Calculated properties

## Al3As3InP [Amm2]
AK13 results
hole mass (harmonic mean over directions): 0.334 m_e

## InKSe2 [R-3m]
PBEsol+D3(BJ) results
hole mass (harmonic mean over directions): 0.531 m_e

## BeMn3Te4 [P-4m2], uniaxial strain ∥ [110]: +1.5%
r²SCAN results
hole mass (harmonic mean over directions): 0.769 m_e
largest spin moment on one atom: 4.365 μB
energy relative to the unstrained cell: 0.569 meV/atom
uniaxial stress, positive in tension: 0.437 GPa

## PtS6SnZr [P3m1], +1% equibiaxial strain in (0001)
r²SCAN+D3(BJ) results
hole mass (harmonic mean over directions): 1.516 m_e
energy relative to the unstrained cell: 2.407 meV/atom
mean in-plane stress, positive in tension: 1.827 GPa

## HfS8Sn3 [P3m1]
r²SCAN results
hole mass (harmonic mean over directions): 1.278 m_e

## Ge7Si5 [Pm]
DFT-LDA results
hole mass (harmonic mean over directions): 0.117 m_e

## wolframite-type GaTaO4 [P2/c]
r²SCAN results
remark: doubtful
hole mass (harmonic mean over directions): 2.110 m_e

## GeSi [P-6m2], +1.5% equibiaxial strain in (10-10), other strain components zero
TASK results
hole mass (harmonic mean over directions): 0.190 m_e

## Sr5N2Se2 [C2/m], at 2 GPa
DFT-LDA results
hole mass (harmonic mean over directions): 1.354 m_e

## AuBrS2 [C2221]
r²SCAN+D3(BJ) results
remark: doubtful
hole mass (harmonic mean over directions): 1.008 m_e

## Cl [Cmce]
r²SCAN results
remark: doubtful
hole mass (harmonic mean over directions): 7.133 m_e

## zincblende CdSe, +1.6% equibiaxial strain in (110)
mBEEF results
hole mass (harmonic mean over directions): 0.281 m_e
energy relative to the unstrained cell: 3.067 meV/atom
mean in-plane stress, positive in tension: 1.293 GPa
observed: unstrained CdSe (P63mc): hole mass 0.6 m_e

## C14H24Si2 [C2/m], 0.5 GPa
rVV10 results
remark: doubtful
hole mass (harmonic mean over directions): 2.543 m_e

## C16H11ITe [P1]
r²SCAN+D3(BJ) results
remark: doubtful
hole mass (harmonic mean over directions): 3.232 m_e

## C10H6O6 [C2/c], 1.5 GPa
SOGGA11 results
remark: doubtful
hole mass (harmonic mean over directions): 3.320 m_e

## AlNaTe2 [P-3m1]
GGA-PBEsol results
hole mass (harmonic mean over directions): 0.361 m_e
shear modulus (Hill average): 21.47 GPa
Young's modulus (Hill average): 54.19 GPa
elastic constant C11: 80.73 GPa
elastic constant C12: 29.28 GPa

## B3GaN4 [Imm2], 4 GPa
r²SCAN+D4 results
remark: doubtful
hole mass (harmonic mean over directions): 0.739 m_e

## I3InK [R3]
GGA-PBEsol results
hole mass (harmonic mean over directions): 0.695 m_e
shear modulus (Hill average): 4.87 GPa
Young's modulus (Hill average): 13.13 GPa
elastic constant C11: 22.41 GPa
elastic constant C12: 12.83 GPa

## Cd2P4SiSn [I-4]
GLLB-SC results
hole mass (harmonic mean over directions): 0.389 m_e

## HfSSe [P63mc]
SCAN results
hole mass (harmonic mean over directions): 0.331 m_e

## Cd5SSeTe3 [Cm]
r²SCAN results
hole mass (harmonic mean over directions): 0.439 m_e

## GaHg2NaS4 [I-42m], +0.75% equibiaxial strain in (001)
SOGGA results
hole mass (harmonic mean over directions): 0.321 m_e
energy relative to the unstrained cell: 0.298 meV/atom
mean in-plane stress, positive in tension: 0.274 GPa

## F4H2InK3 [C2/m]
vdW-DF-C09 results
remark: doubtful
hole mass (harmonic mean over directions): 3.986 m_e

## hexagonal TeZn [P63mc], -2.4% equibiaxial strain in (10-10), other strain components zero
TASK results
hole mass (harmonic mean over directions): 0.355 m_e
observed: unstrained TeZn (phase not stated): hole mass 0.6 m_e (300 K, zincblende and wurtzite not distinguished)

## RbScI4O12 [C2]
r²SCAN results
remark: doubtful
hole mass (harmonic mean over directions): 3.171 m_e

## delafossite AgAlO2 [R-3m], -0.75% uniaxial strain along [11-20]
GGA-PBEsol results
remark: doubtful
hole mass (harmonic mean over directions): 1.087 m_e

## Cd6S5Se [R3m], 0.5 GPa
r²SCAN results
hole mass (harmonic mean over directions): 0.433 m_e

## B6CNa [Amm2], +3% equibiaxial strain in (001), other strain components zero
GGA-PBEsol results
hole mass (harmonic mean over directions): 0.604 m_e
energy relative to the unstrained cell: 19.73 meV/atom
mean in-plane stress, positive in tension: 12.55 GPa

## AsLiO2 [P21/m]
TM results
remark: doubtful
hole mass (harmonic mean over directions): 1.488 m_e

## Ag2MgS4Si [Pmn21]
GGA-PBEsol results
hole mass (harmonic mean over directions): 1.011 m_e

## C2H8BrN [C2/m], in the unit cell of C2H8IN
N12 results
remark: doubtful
hole mass (harmonic mean over directions): 9.225 m_e

## Hg2MgS5Zn2 [C2221]
GGA-PBEsol results
hole mass (harmonic mean over directions): 0.319 m_e